{"formula": "amorphous SiO₂ surface bearing 4.1 OH groups per nm²", "case": "reaction O-H* + MoOF4 → O-MoOF3* + HF at a full inhibitor layer of (dimethylamino)trimethylsilane (bound by SiMe3(NMe2) + H* → SiC3H9* + C2H7N; 2.8 per nm²), 1.45 nm² cell, gas at 10 Pa", "xc": "transition-state theory on ωB97M-V//r2SCAN+rVV10", "remark": "not checked against measurements; an unconfirmed saddle; one patch of a glass that a learned potential made; the slab has a lower form; with estimated vibrations", "log10 of the net rate per site in s⁻¹, ignoring competing reactions (250 °C)": -10.5, "log10 of the net rate per site in s⁻¹, ignoring competing reactions (400 °C)": -8.4, "log10 of the net rate per site in s⁻¹, ignoring competing reactions (550 °C)": -7.1}
{"formula": "amorphous HfO2 with 6.7 OH per nm²", "case": "reaction O-H* + MoCl5 → O-MoCl4* + HCl at a full inhibitor layer of (dimethylamino)trimethylsilane (bound by SiMe3(NMe2) + H* → SiC3H9* + C2H7N; 2.5 per nm²), 1.19 nm² cell", "xc": "optB88-vdW//r2SCAN+rVV10", "remark": "not checked against measurements; a product has no bond to the surface, and might desorb; a surface atom is drawn up, over an unknown barrier; one patch of a glass that a learned potential made; the separated products may be too high", "reaction energy (from the separated reactants to the separated products) [eV]": -1.13}
{"formula": "the gas-phase ligand exchange Sc(MeCp)3 + AlH3 → ScH(MeCp)2 + AlH2(MeCp)", "xc": "ωB97X-D3(BJ)", "Sc-H distance (new bond in the first product) [Å]": 1.83, "Sc-H Mayer bond order (new bond in the first product)": 0.97, "Hirshfeld charge on the Sc in the first product [e]": 0.39, "Al-C distance (new bond in the second product) [Å]": 2.22, "Al-C Mayer bond order (new bond in the second product)": 1.86, "Hirshfeld charge on the Al in the second product [e]": 0.39}
{"formula": "N-covered Mo(110) at a coverage of 14.3 N atoms/nm², starting from the clean surface", "case": "reaction N(g) → N(surface), 0.84 nm² cell", "xc": "rev-vdW-DF2//r2SCAN+rVV10", "remark": "r2SCAN+rVV10 missed its lab check; a rebuilt layer, which a real surface needn't reach", "mean reaction energy (from zero up to this coverage) [eV]": -6.52}
{"formula": "clean Cu(111) surface", "case": "surface Cu atom (bonded to 9 Cu, and to Ta of the adsorbate; 0.1 Å below the adsorbate-free surface's top heavy atom) beside intact adsorbed TaCl5, coverage 1.14 per nm²", "xc": "PBEsol ΔSCF on r2SCAN+rVV10 geometries", "remark": "its lab check passed, but had no case like this", "core-level Cu 2p3/2 binding energy (from the Fermi level, calibrated to one measured line) [eV]": 933.17, "core-level Cu 2p3/2 binding-energy shift (relative to the substrate's own line) [eV]": 0.36}
{"formula": "isolated Sc⁰–Se⁰ atom pair", "case": "lowest electronic state found, head-on collision, by centre-of-mass energy", "xc": "scalar-relativistic PBE0", "remark": "not checked against measurements", "distance of closest approach (at 1000 eV) [Å]": 0.537, "distance of closest approach (at 3000 eV) [Å]": 0.3724}
{"formula": "Si(100)-(2×1) surface with one NH₂ and one H per dimer and all NH₂ groups aligned on one side of the row", "case": "inhibitor layer of aniline (bound by aniline → C6H6N* + H*, opening a bond of the surface), 1.18 nm² cell", "xc": "ωB97M-V//r2SCAN+rVV10", "remark": "r2SCAN+rVV10 missed its lab check on layers' densities and losses; this layer may not form", "reaction energy per added molecule (from 0 to 0.8 per nm²) [eV]": -0.87, "reaction energy per added molecule (from 0.8 to 1.7 per nm²) [eV]": -1.15, "reaction energy per added molecule (from 1.7 to 2.5 per nm²) [eV]": -0.72, "reaction energy per added molecule (from 2.5 to 3.4 per nm²) [eV]": -0.17}
{"formula": "gas-phase dissociation HfMe2 → HfMe + CH3", "xc": "PBE0-D3(BJ)//ωB97X-D3(BJ)", "remark": "not checked against measurements; the spin-orbit correction may lower a closed shell slightly too much", "bond dissociation energy at 0 K [eV]": 3.06}
{"formula": "an adlayer of Cp on Ni/Si-terminated NiSi(010) (axes b < a < c)", "case": "1.73 nm² cell", "xc": "RPBE//rev-vdW-DF2", "remark": "not checked against measurements; a forced packing, past saturation", "mean formation energy per adsorbate (5.2 per nm², against CH4(g) and H2(g)) [eV]": 7.62}
{"formula": "δ-Al₃Ni₂", "xc": "r2SCAN + Boltzmann transport", "remark": "this method missed its lab check", "electron mean free path at 295 K, as ρλ over the phonon-limited resistivity (along a) [nm]": 28.1, "electron mean free path at 295 K, as ρλ over the phonon-limited resistivity (along c) [nm]": 32.3, "current-weighted electron mean free path at 295 K (along a) [nm]": 30.2, "current-weighted electron mean free path at 295 K (along c) [nm]": 35.4}
{"formula": "bare Co(0001)", "case": "O atom (bonded to O, and to Co of the surface) of intact adsorbed O2, coverage 1.19 per nm²", "xc": "r2SCAN+rVV10", "remark": "at best metastable, as a reacted form is lower", "bond length O-O [Å]": 1.49, "bond length O-Co (to the surface) [Å]": 1.78, "height above the adsorbate-free surface's top heavy atom [Å]": 1.9}
{"formula": "bare Cu(111) surface versus a methylated amorphous SiO₂ surface used to model SiOCH, with 2.8 Si-CH₃ and 1.4 OH per nm²", "case": "initial uptake of (2,4-dimethylpentadienyl)(ethylcyclopentadienyl)ruthenium with no inhibitor, precursor at 10 Pa", "xc": "transition-state theory on r2SCAN+rVV10 (no better than guessing on published processes)", "remark": "this method missed its lab check on sticking probabilities; first steps on ideal surfaces, not a film's selectivity; one patch of a glass that a learned potential made; the limits are for a further step that takes 1 s or no time; the slab may have a lower form; this approach missed its lab check on selectivity; uptake on Cu(111) may be too high; uptake on SiOCH may be too low", "lower limit of log10 of the uptake rate on Cu(111) over that on SiOCH (150 °C)": 8.6, "upper limit of log10 of the uptake rate on Cu(111) over that on SiOCH (150 °C)": 10.1}
{"formula": "low-density a-InGaZnO₄ (ρ = 4.75 g/cm³)", "case": "In atom (bonded to 6 O at 2.08 to 2.39 Å), defect-free, quenched sample 2", "xc": "r2SCAN with semicore states", "remark": "such values missed their lab check, which had only other elements; a learned potential made the glass; the sign means little, as η is near 1", "quadrupole coupling C_Q of ¹¹⁵In [MHz]": 314}
{"formula": "freestanding (001)-oriented ZrO₂ thin film 2 cation layers thick, cut from the ferroelectric orthorhombic Pca2_1 phase", "case": "polar axis c, with 2 H2O taken up on each face per 27 Å² cell, faces named by its polarization as cut", "xc": "r2SCAN on r2SCAN+rVV10 geometries", "remark": "the same calculation in r2SCAN+rVV10 missed its lab check; the film left that phase as it relaxed, and what it became depends on the search; rough, as the bare film leaves this phase", "energy change from the bare film (per H2O taken up, negative if favorable) [eV]": -1.291}
{"formula": "a-In-Zn-O (cation ratio In:Zn = 1:2)", "case": "O atom (bonded to 3 Zn; 3.33 Å from the defect) at an O vacancy holding one H (charge +1; as H on metal; the missing O was bonded to 3 In and 1 Zn; nearest metals Zn at 2.1 Å, In at 2.1 Å, In at 2.6 Å, In at 3.1 Å and In at 3.2 Å)", "xc": "HSE06 on r2SCAN geometries", "remark": "such values missed their lab check; a learned potential made the glass", "quadrupole coupling C_Q of ¹⁷O [MHz]": 5.06}
{"formula": "W", "sg": "Im-3m", "case": "isolated 0.67 nm thick (110) slab, 3 atomic layers, with 7 O atoms/nm² adsorbed in an ordered layer on the top face, 300 K, current along [001]", "xc": "PBEsol + non-self-consistent spin-orbit coupling on rescaled r2SCAN geometries", "remark": "not checked against measurements", "ballistic conductance per width (Fermi level shifted by -0.2 eV) [G₀/nm]": 7.75, "ballistic conductance per width (Fermi level shifted by -0.1 eV) [G₀/nm]": 7.31, "ballistic conductance per width (Fermi level shifted by +0.1 eV) [G₀/nm]": 7.53, "ballistic conductance per width (Fermi level shifted by +0.2 eV) [G₀/nm]": 7.45}